{"compound": "4H-SiC", "system": "Si–As defect pair (Si_C–As_Si), 4H polytype, charge 0, spin 1/2, on the hexagonal site of C and the quasi-cubic site of Si, about Cs symmetry, nucleus: C with 4 Si at 1.87 to 1.90 Å, 3.38 Å from the atom with the most spin", "method": "PBEsol on HSE06 geometries", "remark": "this charge is never the stable one", "isotropic ¹³C hyperfine coupling a [MHz]": 35.8, "axial ¹³C hyperfine coupling b (A∥ = a + 2b) [MHz]": 0.39, "net spin on the atom (in its Voronoi cell) [electrons]": 0.009}
{"compound": "amorphous HfO2 on monolayer WSe2", "system": "O atom (bonded to 4 Hf at 2.05 to 2.76 Å; 4.0 Å from the defect's centre; 3.9 Å into the amorphous HfO2 from the other interface) at interstitial H (charge -1; 6.6 Å into the amorphous HfO2 from the interface) in a stack", "method": "HSE06 ΔSCF on HSE06+D3(BJ) geometries", "remark": "atoms' shifts narrowly missed their lab check; one small model of the interface; includes a wider rearrangement of the stack", "core-level O 1s binding-energy shift (relative to the same atom without the defect) [eV]": -0.08}
{"compound": "exchange reaction RuHF₄(g) + SiH₄(g) → RuH₂F₃(g) + SiH₃F(g)", "method": "PBE0-D3(BJ)//ωB97X-D3(BJ)", "remark": "not checked against measurements; a species has a lower, rearranged form; a species is a high-lying doublet, not what would really form", "reaction enthalpy at 298 K [kJ/mol]": -17.2}
{"compound": "tetragonal NbAl₃", "space_group": "I4/mmm, No. 139", "system": "Ti diffusion via vacancies, on Al's site, paired with a vacancy of Al", "method": "RPBE on r2SCAN geometries", "remark": "not checked against measurements; an upper bound; activation energies built on it missed their lab check", "migration barrier (within the (001) plane) [eV]": 1.23, "upper bound on the migration barrier (in all three dimensions) [eV]": 1.45, "top of the highest hop in which the guest moves (above the lowest guest-vacancy pair) [eV]": 0.84}
{"compound": "monoclinic ZrO₂", "space_group": "P2₁/c, No. 14", "system": "La-for-Zr substitution, net spin 1 μB at charge 0 and 0 μB at charge -1", "method": "DD-r2SCAN", "remark": "the same atoms are lower as another defect; from an extrapolated curve; such values missed their lab check", "relaxation energy (charge 0, from the geometry of charge -1) [eV]": 1.21, "Huang Rhys factor (charge 0, from the geometry of charge -1)": 31}
{"compound": "interstitial O atom just below the stepped (10-15) surface of ruthenium", "system": "the most weakly bound atom of an adsorbed layer of 14.8 O atoms/nm² (15 per cell), with the others left on the surface, most stable site 2.15 to 4.3 Å deep", "method": "BEEF-vdW on rescaled rev-vdW-DF2 geometries", "remark": "the same calculation in rev-vdW-DF2 missed its lab check on pure metals", "energy relative to O on the surface [eV]": 2.63}
{"compound": "GaN", "space_group": "F-43m", "system": "in shear on (111) along [1-10], other stresses relaxed", "method": "r²SCAN", "distance between the Ga-N neighbours that the load stretches most (at 36.5% shear strain) [Å]": 2.024, "distance between the Ga-N neighbours that the load stretches most (at 38.5% shear strain) [Å]": 2.032, "distance between the Ga-N neighbours that the load stretches most (at 42% shear strain) [Å]": 2.044}
{"compound": "cubic Sc₂O₃", "system": "Ta-for-Sc substitution, on the 24d site with 6 O neighbours at a mean 2.12 Å, in the growth that favours it most, with chemical potentials relative to the elements of 0 eV for Ta and -2.91 eV for Sc", "method": "r2SCAN with HSE06 band edges", "remark": "not checked against measurements", "formation energy with Fermi level at valence band top (charge +2) [eV]": -7.56, "formation energy with Fermi level at valence band top (charge +1) [eV]": -3.02, "formation energy with Fermi level at valence band top (charge 0) [eV]": 1.62, "formation energy with Fermi level at valence band top (charge -1) [eV]": 6.60, "formation energy with Fermi level at valence band top (charge -2) [eV]": 12.01, "formation energy with Fermi level at valence band top (charge -3) [eV]": 17.68}
{"compound": "an adlayer of atomic N on Al/Cu-terminated θ-CuAl2(101)", "system": "1.41 nm² cell", "method": "optB88-vdW//rev-vdW-DF2", "remark": "not checked against measurements; the surface itself rearranges", "mean formation energy per adsorbate (0.7 per nm², against N2(g)) [eV]": -1.42, "mean formation energy per adsorbate (4.3 per nm², against N2(g)) [eV]": -1.33, "mean formation energy per adsorbate (6.4 per nm², against N2(g)) [eV]": -1.23}
{"compound": "amorphous InGaZnO₄ cooled from the melt at 270 K/ps", "system": "Zn atom (bonded to 4 O; to 5 O without the defect; 3.92 Å from the defect) at an O vacancy (charge +2; the missing O was bonded to 1 In, 1 Ga and 1 Zn; nearest metals Zn at 1.9 Å, In at 2.2 Å, Zn at 2.5 Å, Ga at 3.1 Å and Zn at 3.4 Å)", "method": "HSE06 on r2SCAN geometries", "remark": "such values missed their lab check; a learned potential made the glass; includes a lasting rearrangement of the glass", "quadrupole coupling C_Q of ⁶⁷Zn [MHz]": 27.3}
{"compound": "Br substituting for one Ti atom in the outermost layer of the Si/Ti-terminated C54-TiSi₂(131) surface", "system": "axes a < b < c, Br relaxes off the site", "method": "rev-vdW-DF2", "remark": "this method missed its lab check on pure metals; metastable, as the impurity lies lower away from the site; reference state: a host atom moved far off its site; reference state: metastable, as a structure with a displaced host atom lies lower", "segregation energy (from the like site 4.6 Å deep, negative if this site is favored) [eV]": -5.07}
{"compound": "tetragonal HfSiO₄", "space_group": "I4₁/amd, No. 141", "system": "H–B defect pair (Hᵢ–B_Si), charge -1, spin 1/2, about C1 symmetry, nucleus: Si with 4 O at 1.65 to 1.69 Å, 2.49 Å from the atom with the most spin", "method": "PBEsol on HSE06 geometries", "remark": "this charge is never the stable one; the isotropic part lacks core polarization", "isotropic ²⁹Si hyperfine coupling a [MHz]": -113, "axial ²⁹Si hyperfine coupling b (A∥ = a + 2b) [MHz]": -14.4}